SevenNet-0 (machine-learned potential) predicts that tetragonal Cs2Cd2F4BrCl in I4mm has a modulus of rigidity (Hill average) of 9.94 GPa, a modulus of elasticity (Hill average) of 26.31 GPa, a c11 of 43.60 GPa, a c12 of 18.91 GPa, a c13 of 16.46 GPa and a c33 of 34.56 GPa.
r²SCAN gives tetragonal CsKOsO4 in I-4 (on the lattice of CsRbOsO4) (remark: without LO-TO splitting) an ω_max(Γ) of 891 cm-1.